Simulation summary

With DFT (PBEsol), we obtain for a (0001)-oriented surface of rhombohedral Al4 Ir2 Mn1 [R-3m, rhombohedral] (13.4 Å thick) a calculated electronic band gap of 0.0 eV.
Calculations on rhombohedral As3 Se4 [R-3m, rhombohedral] with DFT-LDA yield a density of states within about 0.2 eV of the Fermi energy of 0.431 states/eV per atom.
Calculations on a neutral indium-on-aluminum antisite defect (In$_{Al}$) (next to 4 P) in orthorhombic Al2 In5 N2 P5 [Imm2, orthorhombic] (relative to the pure elements, supercell of 28 atoms) with PET-OMat-S (machine-learned potential) yield a ΔE$_{f}$ of 1.0 eV.
With HSE06 hybrid DFT, we obtain for triclinic P2 Se13 Sn12 Sr3 [P1, triclinic] (closely spaced dopants) (remark: doubtful: it includes the strain energy of another functional's geometry) a pair interaction energy (negative = attractive) of -0.268 eV.